| formula | method | remark | adsorption energy from the free atom (negative if bound) [eV] |
|---|---|---|---|
| single Au adatom on monolayer h-BN under 3% of biaxial tension | HSE06+D3(BJ)//r²SCAN+rVV10 | the same calculation in r2SCAN+rVV10 missed its lab check on metal adatoms | -0.350 |
| single Ir atom adsorbed on monolayer 1T-PtSe2 | r²SCAN+rVV10 | this method missed its lab check on metal adatoms; the adatom is metastable, as it's lower once it enters or rearranges the surface | -3.834 |